DFT results

Within PBEsol, MgGeAs2 (magnesium germanium diarsenide) [Pna21] is found to have a ΔEf of -0.23 eV/atom.
Within PET-OMat-S (machine-learned potential), AuPt6As [Fm-3m] is found to have a ΔEf of 0.01 eV/atom.
Within PBEsol+D3(BJ), BeNaAs [P-6m2] is found to have a ΔEf of -0.34 eV/atom.
Within LDA, NbTeSe4 [C2/c] (remark: doubtful: it includes the strain energy of another functional's geometry) is found to have a ΔEf of -0.34 eV/atom.
Within PBEsol, PbHf2Ba3O9 [P-3m1] is found to have a ΔEf of -2.88 eV/atom.
Within HSE06, AgLuMg2 [F-43m] is found to have a ΔEf of -0.14 eV/atom.
Within LDA, SnCdCu2STe3 [Cm] (remark: doubtful: it includes the strain energy of another functional's geometry) is found to have a ΔEf of -0.21 eV/atom.
Within r2SCAN, Au4Ge4BiSb3 [P3m1] is found to have a ΔEf of 0.11 eV/atom.
Within revTPSS, K2HSBr [P21/m] (remark: doubtful: it includes the strain energy of another functional's geometry) is found to have a ΔEf of -1.21 eV/atom.
Within MACE-MPA-0 (machine-learned potential), Y4Te3SeS3 [C2] is found to have a ΔEf of -1.68 eV/atom.
ZnCu2SiSTe3 [Cm] was studied in rMS-RPBEl, where its ΔEf equals -0.19 eV/atom.
Cu2TlCsBr2Cl2 [C2] was studied in LDA, where its ΔEf equals -0.99 eV/atom.
Within PBEsol, AgAuSn4Bi6 [P1] is found to have a ΔEf of 0.15 eV/atom.
Within r2SCAN, In3P2As [Cm] is found to have a ΔEf of -0.38 eV/atom.
InSe (indium(II) selenide) [Pnnm] was studied in HSE06 (remark: doubtful: it includes the strain energy of another functional's geometry), where its ΔEf equals -0.59 eV/atom. In experiments on InSe (phase not stated), the formation enthalpy is -28 kcal/mol (298 K).
Within mBEEF, Be2BaSb2 [I4/mmm] is found to have a ΔEf of -0.38 eV/atom.